First-principles data

HSE06 hybrid DFT predicts that KPbY [F-43m] has an atomic volume of 38.6 Å³/atom.

r²SCAN+rVV10 gives Cr2CuLiSe4 [R3m] a calculated density of 5.49 g/cc, an energy relative to the most stable decomposition products of 31 meV/atom and a cohesive energy of 3.85 eV/atom.

rev-vdW-DF2 gives ClLuO [Pmmn] a total magnetic moment per atom of 0.00 Bohr magnetons per atom.

GGA-PBE predicts that As2K2Ni [I41/amd] has a ΔE_f of -0.35 eV/atom.

GW (G₀W₀@r²SCAN) predicts that AgInP2Se6 [P-31c] (start: r²SCAN) has a calculated VBM–CBM gap of 1.56 eV.

r2SCAN meta-GGA gives O4TaV [Cmmm] a ΔE_f of -2.90 eV/atom.

HSE06 hybrid DFT gives Li3MgNi4O8 [C2/m] an electronic band gap at the HSE06 level of 1.55 eV.

r²SCAN+rVV10 predicts that NaYMgSe3 [R3m] has a total magnetic moment per atom of 0.00 Bohr magnetons per atom.

r2SCAN meta-GGA gives Ca2GaPt [Amm2] a ΔE_f of -0.80 eV/atom.

r2SCAN meta-GGA predicts that NaRa3Os2O9 [P-3m1] has a calculated VBM–CBM gap of 0.00 eV.

PBEsol+DMFT at 600 K gives FeLa2O2S2 [Ibam] (double counting: following, kelvin: 600) a proportion of states on the magnetic ions at that gap's poorer edge of 63 %.

a learned potential, on a structure that the potential relaxed and DFT didn't predicts that CuGa2Li [Fm-3m] has an equilibrium volume V_0 from ML force field relaxation only (no DFT relaxation) of 13.91 Å³/atom, a formation energy from a machine-learning potential on its own relaxed structure without DFT relaxation of -0.204 eV/atom and an energy relative to competing phases from a machine-learning potential, on a geometry optimized with the potential but not with DFT of 56 meV/atom.

r²SCAN+rVV10 predicts that Cl2O2U [I4/mmm] has a ΔE_f of -2.55 eV/atom. Experimentally, Cl2O2U (Pnma) has a formation enthalpy of -1243.9 kJ/mol (298.15 K).

r2SCAN meta-GGA predicts that Ba2InHO3 [Immm] has an atomic volume of 16.4 Å³/atom.

r²SCAN+D4 gives GaS [C2/m] a total magnetic moment per atom of 0.00 Bohr magnetons per atom.

r²SCAN+rVV10 gives Ag3CuF6 [P21/c] a max. atomic moment of 0.91 Bohr magnetons, a J_s of 0.18 T, a magnitude of the spin polarization at the Fermi level of 80 % and a magnetic energy difference ΔE = E_other − E_FM (lowest-energy other order) of 8 meV per magnetic atom.